compound & symmetry & case & method & remark & result \\
\hline
monoclinic SnGe$_{3}$ & Cm, No. 8 & neutral antisite tin on the germanium sublattice (site 2 of 9), 24-atom host supercell & PBEsol & - & density of states within about 0.4 eV of the Fermi level 0.098 states/eV per atom \\
orthorhombic CaIrO$_{3}$ & Cmcm, No. 63 & fluorine at the oxygen position (5-fold site), 1 out of 18 & r2SCAN & - & density of states within about 0.4 eV of the Fermi level 0.294 states/eV per atom; spin polarisation near the Fermi level -37.95 %; net spin moment of the cell 4.936 μB; largest spin moment on one atom 0.421 μB \\
tetragonal Bi$_{2}$O$_{2}$Te & I4/mmm, No. 139 & - & r2SCAN & - & density of states within about 0.4 eV of the Fermi level 0.033 states/eV per atom \\
D023 ZrAl$_{3}$ & - & zinc at the aluminum position (site 2 of 3), with 8.33% zinc & LDA & - & density of states within about 0.4 eV of the Fermi level 0.279 states/eV per atom \\
cubic EuF$_{2}$ & Fm$\bar{3}$m, No. 225 & yttrium at the europium position, with 12.5% yttrium & PBEsol & - & density of states within about 0.4 eV of the Fermi level 0.391 states/eV per atom; spin polarisation near the Fermi level 83.01 %; net spin moment of the cell 49.8 μB; largest spin moment on one atom 6.691 μB \\
monoclinic MnNi$_{3}$O$_{4}$ & P2/m, No. 10 & aluminum at the manganese position, 1 out of 4 & r2SCAN & doubtful & density of states within about 0.4 eV of the Fermi level 0.183 states/eV per atom; spin polarisation near the Fermi level -17.91 % \\
Pt2GeSi & P4mm & neutral Ge-on-Pt antisite (next to 4 Ge and 2 Si), 32-atom cell & PBEsol & - & density of states within about 0.4 eV of the Fermi level 0.309 states/eV per atom \\
jacutingaite (Pt$_{2}$HgSe$_{3}$) & - & neutral platinum vacancy (6-fold site), 36-atom host supercell & r2SCAN & - & density of states within about 0.4 eV of the Fermi level 0.142 states/eV per atom \\
Al2Cu & P-3m1 & neutral Cu-on-Al antisite, 27-atom cell & LAK & - & density of states within about 0.4 eV of the Fermi level 0.263 states/eV per atom \\
Nb2Cd3P4 & P-43m & - & PBEsol & - & density of states within about 0.4 eV of the Fermi level 0.562 states/eV per atom \\
hexagonal NbMoSe$_{4}$ & P$\bar{6}$m2, No. 187 & neutral molybdenum vacancy, 24-atom host supercell & r2SCAN+D3(BJ) & - & density of states within about 0.4 eV of the Fermi level 0.702 states/eV per atom \\
InAl2N2P & P3m1 & neutral P vacancy, 24-atom cell & LAK & - & density of states within about 0.4 eV of the Fermi level 0.116 states/eV per atom \\
trigonal TaWSi$_{2}$C$_{4}$ & P3m1, No. 156 & nitrogen at the carbon position (next to 3 Si and 1 Ta), 1 out of 16 & PBE & - & density of states within about 0.4 eV of the Fermi level 0.381 states/eV per atom \\
hexagonal NbW$_{2}$CN$_{2}$ & P$\bar{6}$m2, No. 187 & - & PBE+rVV10L & doubtful & density of states within about 0.4 eV of the Fermi level 0.269 states/eV per atom \\
tetragonal FePd$_{3}$Cu$_{3}$Al & P$\bar{4}$m2, No. 115 & - & MS2 & - & density of states within about 0.4 eV of the Fermi level 0.475 states/eV per atom; spin polarisation near the Fermi level -46.64 %; largest spin moment on one atom 3.239 μB \\
CrAs & Pnma & (010) surface, 7.2 Å film & r2SCAN & - & density of states within about 0.4 eV of the Fermi level 0.389 states/eV per atom; spin polarisation near the Fermi level 78.72 %; largest spin moment on one atom 3.061 μB \\